- TiSiO4 in I-4: LDA orientationally averaged effective hole mass (harmonic average) 1.619 m₀